Simulation summary

Calculations on Ag8Ru8O27 [#1] with r2SCAN meta-GGA yield a D_calc of 6.92 g cm⁻³, an energy above the convex hull of competing phases of 16 meV/atom, a cohesive energy of 4.22 eV per atom and a DOS(E_F) of 0.22 per eV per atom.

Calculations on Zn2Al4Cr6Te15 [#157] with r²SCAN+rVV10 yield a D_calc of 5.42 g cm⁻³, an energy above the convex hull of competing phases of 21 meV/atom, a cohesive energy of 3.38 eV per atom and a DOS(E_F) of 0.26 per eV per atom.

With r2SCAN meta-GGA, we obtain for KC6 [P63/mmc] a D_calc of 2.17 g cm⁻³, a cohesive energy of 6.69 eV per atom and a DOS(E_F) of 0.228 per eV per atom.

With r2SCAN meta-GGA, we obtain for HfZr2V2MnGe3 [#59] a D_calc of 7.98 g cm⁻³, an energy above the convex hull of competing phases of 16 meV/atom, a cohesive energy of 5.37 eV per atom and a DOS(E_F) of 0.37 per eV per atom.

With r2SCAN meta-GGA, we obtain for Li3AlO2 [#164] a D_calc of 1.91 g cm⁻³, a cohesive energy of 4.24 eV per atom and a DOS(E_F) of 0.124 per eV per atom.

With r2SCAN meta-GGA, we obtain for V2Ni4Cu3 [#12] a D_calc of 8.66 g cm⁻³, an energy above the convex hull of competing phases of 37 meV/atom, a cohesive energy of 4.52 eV per atom and a DOS(E_F) of 0.52 per eV per atom.

Calculations on CuAsSe2 [#29] with r²SCAN+rVV10 yield a D_calc of 5.00 g cm⁻³ and a cohesive energy of 3.25 eV per atom.

Calculations on Mn2Fe2Rh5Hg3 [#123] with r2SCAN meta-GGA yield a D_calc of 11.04 g cm⁻³, an energy above the convex hull of competing phases of 122 meV/atom, a cohesive energy of 3.84 eV per atom and a DOS(E_F) of 0.43 per eV per atom.

Calculations on AcB3O6 [#167] with r²SCAN+rVV10 yield a D_calc of 4.85 g cm⁻³ and a cohesive energy of 6.93 eV per atom.

With r2SCAN meta-GGA, we obtain for Zn4PSe2I [#121] a D_calc of 5.00 g cm⁻³, an energy above the convex hull of competing phases of 18 meV/atom and a cohesive energy of 2.58 eV per atom.

With r2SCAN meta-GGA, we obtain for Ni5Cu10BN [#156] a D_calc of 8.75 g cm⁻³, an energy above the convex hull of competing phases of 80 meV/atom, a cohesive energy of 4.39 eV per atom and a DOS(E_F) of 0.47 per eV per atom.

With r2SCAN meta-GGA, we obtain for Ba5Ru4O15 [R-3m] a D_calc of 6.60 g cm⁻³, an energy above the convex hull of competing phases of -14 meV/atom and a cohesive energy of 5.32 eV per atom.

With r2SCAN meta-GGA, we obtain for V3O [#11] a D_calc of 6.22 g cm⁻³, a cohesive energy of 5.26 eV per atom and a DOS(E_F) of 0.516 per eV per atom.

With B3LYP, we obtain for Ba15LaAcSn15O48 [R3] a D_calc of 6.95 g cm⁻³ and an energy above the convex hull of competing phases of 32 meV/atom.

With r2SCAN meta-GGA, we obtain for TaMn2 [#227] a D_calc of 11.69 g cm⁻³, a cohesive energy of 4.83 eV per atom and a DOS(E_F) of 0.87 per eV per atom.

Calculations on RaGeO3 [#166] with r2SCAN meta-GGA yield a D_calc of 8.38 g cm⁻³, an energy above the convex hull of competing phases of 114 meV/atom and a cohesive energy of 5.10 eV per atom.

Calculations on Mg4InGa7Te16 [#81] with r2SCAN meta-GGA yield a D_calc of 4.92 g cm⁻³, an energy above the convex hull of competing phases of 1 meV/atom and a cohesive energy of 2.94 eV per atom.

With r2SCAN meta-GGA, we obtain for Ti5Ta2Si2N10 [#166] a D_calc of 6.89 g cm⁻³, an energy above the convex hull of competing phases of 54 meV/atom, a cohesive energy of 6.67 eV per atom and a DOS(E_F) of 0.36 per eV per atom.

With HSE06 hybrid DFT, we obtain for Na3Er4CuPd24O32 [#44] a D_calc of 8.58 g cm⁻³ and an energy above the convex hull of competing phases of 26 meV/atom.

With r2SCAN meta-GGA, we obtain for Ba3PO2N2F [#15] a D_calc of 5.65 g cm⁻³, an energy above the convex hull of competing phases of -1 meV/atom and a cohesive energy of 5.24 eV per atom.

With r2SCAN meta-GGA, we obtain for Ti6Al2Sn2N3 [#166] a D_calc of 5.49 g cm⁻³, an energy above the convex hull of competing phases of 63 meV/atom, a cohesive energy of 5.42 eV per atom and a DOS(E_F) of 0.52 per eV per atom.

Calculations on cadmium telluride (CdTe) [#181] with r²SCAN+rVV10 yield a D_calc of 6.47 g cm⁻³, an energy above the convex hull of competing phases of 72 meV/atom and a cohesive energy of 2.36 eV per atom. When CdTe (F-43m) is measured, the density is 5.85 g/cm³ (300 K). When CdTe (zincblende, F-43m) is measured, the cohesive energy is 2.08 eV per atom.

Calculations on BaSr2IF5 [#129] with r2SCAN meta-GGA yield a D_calc of 4.65 g cm⁻³ and a cohesive energy of 5.10 eV per atom.

Calculations on KLi3TiO4 [#2] with r²SCAN+rVV10 yield a D_calc of 2.74 g cm⁻³, an energy above the convex hull of competing phases of -27 meV/atom and a cohesive energy of 5.02 eV per atom.

Calculations on KPtGa6 [#123] with r²SCAN+rVV10 yield a D_calc of 6.96 g cm⁻³, an energy above the convex hull of competing phases of 10 meV/atom, a cohesive energy of 3.51 eV per atom and a DOS(E_F) of 0.27 per eV per atom.

Calculations on ZnHf2N3 [#160] with r2SCAN meta-GGA yield a D_calc of 10.78 g cm⁻³, an energy above the convex hull of competing phases of 110 meV/atom, a cohesive energy of 6.17 eV per atom and a DOS(E_F) of 0.18 per eV per atom.

With r2SCAN meta-GGA, we obtain for BaLa2Co5NiSi6 [#119] a D_calc of 6.02 g cm⁻³, an energy above the convex hull of competing phases of 20 meV/atom, a cohesive energy of 5.00 eV per atom and a DOS(E_F) of 0.48 per eV per atom.

Calculations on PtSc15Ge8Se32 [#12] with r²SCANh yield a D_calc of 4.62 g cm⁻³ and an energy above the convex hull of competing phases of 126 meV/atom.

With r2SCAN meta-GGA, we obtain for MoO3 [C2] a D_calc of 3.95 g cm⁻³ and a cohesive energy of 5.54 eV per atom. Experiment gives MoO3 (molybdite, orthorhombic, Pnma) a density of 4.692 g/cm³ (294 K). Experiment gives MoO3 (rhombic, Pnma) a cohesive energy of 5.5367 eV per atom (0 K).

With r²SCAN+rVV10, we obtain for Ca3Cd2As4 [#12] a D_calc of 5.00 g cm⁻³, an energy above the convex hull of competing phases of 36 meV/atom, a cohesive energy of 3.34 eV per atom and a DOS(E_F) of 0.10 per eV per atom.

With DFT (PBEsol), we obtain for Ta3W12MoN24 [#162] a D_calc of 12.09 g cm⁻³, an energy above the convex hull of competing phases of -16 meV/atom and a DOS(E_F) of 0.14 per eV per atom.

With r2SCAN meta-GGA, we obtain for WNi6Sn [#59] a D_calc of 11.27 g cm⁻³, an energy above the convex hull of competing phases of 24 meV/atom, a cohesive energy of 4.97 eV per atom and a DOS(E_F) of 0.58 per eV per atom.